DFT results

compound & symmetry & case & method & remark & ΔH_f [eV per atom] & experiment \\
\hline
C2HfSi & P3m1 & - & SevenNet-0 (machine-learned potential) & - & -0.24 & - \\
PbSnSSe & R3m & - & WC & - & -0.57 & - \\
Br9CsRb2Sn3 & P-3m1 & - & GGA-PBE & - & -1.29 & - \\
FSbSe2Sr & P4/nmm & - & PBE+D3(BJ) & - & -1.75 & - \\
Bi3SbTe6 & - & 2D sheet & SCAN & doubtful: it includes the strain energy of another functional's geometry & -0.12 & - \\
Al4AsSb3 & P-43m & - & GGA-PBE & doubtful: it includes the strain energy of another functional's geometry & -0.23 & - \\
lanthanum copper oxytelluride & P4/nmm & - & SevenNet-l3i5 (machine-learned potential) & - & -1.91 & - \\
Fe2MnNi9 & P4/mmm & - & GGA-PBE & doubtful: it includes the strain energy of another functional's geometry & -0.10 & - \\
MoNbSe4 & Cm & 2D sheet, number of layers: 1 & DFT-LDA & doubtful: it includes the strain energy of another functional's geometry & -0.72 & - \\
CoIrPt6Si8 & Cm & - & PET-OMat-S (machine-learned potential) & - & -0.67 & - \\
Al2As2GaP & Cm & - & MS2 & doubtful: it includes the strain energy of another functional's geometry & -0.55 & - \\
ScInN2 & C2/m & - & r2SCAN meta-GGA & - & -1.02 & - \\
gamma-gallium selenide & R3m & 2D sheet, number of layers: 1 & r²SCAN+D3(BJ) & doubtful: it includes the strain energy of another functional's geometry & -0.64 & - \\
HINaRb & P4mm & - & rSCAN & doubtful: it includes the strain energy of another functional's geometry & -0.91 & - \\
B6Mg3Ni20 & Fm-3m & - & RPBE & doubtful: it includes the strain energy of another functional's geometry & -0.28 & - \\
rock-salt SrTe & Fm-3m & - & PET-OMat-S (machine-learned potential) & - & -1.75 & - \\
CoF6K2Na & F-43m & - & GGA-PBEsol & - & -2.31 & - \\
BrCd3Cl3F2 & Fmm2 & - & LAK & doubtful: it includes the strain energy of another functional's geometry & -1.69 & - \\
GeSi2C2Sn & P3m1 & - & PBE+D3(BJ) & doubtful: it includes the strain energy of another functional's geometry & 0.41 & - \\
NbTe4W & - & 2D sheet & DFT-LDA & - & -0.20 & - \\
FeRuV2 & P4/mmm & - & GGA-PBE & doubtful: it includes the strain energy of another functional's geometry & -0.18 & - \\
Al3In5Te8 & C2 & - & PET-OMat-S (machine-learned potential) & - & -0.30 & - \\
Se4TaW & C2/m & - & DFT-LDA & doubtful: it includes the strain energy of another functional's geometry & -0.66 & - \\
YScF6 & Fm-3m & - & GGA-PBEsol & - & -4.05 & - \\
CoNiSi4 & P4/mmm & - & PW91 & doubtful: it includes the strain energy of another functional's geometry & -0.43 & - \\
L11 PtAg & R-3m & - & GGA-PBEsol & - & -0.05 & - \\
tetradymite-type Sb2SeTe2 & R-3m & 2D sheet, number of layers: 1 & DFT-LDA & doubtful: it includes the strain energy of another functional's geometry & -0.11 & - \\
MnP-type PdSi & Pnma & - & rev-vdW-DF2 & doubtful: it includes the strain energy of another functional's geometry & -0.48 & formation enthalpy -57.7 kJ/mol, or -0.299 eV/atom (298 K) \\
CoNi3Pd4 & R-3m & - & SevenNet-0 (machine-learned potential) & - & 0.08 & - \\
Ni2Pt4Si3 & Amm2 & - & r2SCAN meta-GGA & doubtful: it includes the strain energy of another functional's geometry & -0.59 & - \\
GaInO18P6 & P1 & - & MACE-MPA-0+D3(BJ) (machine-learned potential) & - & -2.29 & - \\
N6NbW2Zr3 & Cm & - & MACE-MPA-0 (machine-learned potential) & - & -0.92 & - \\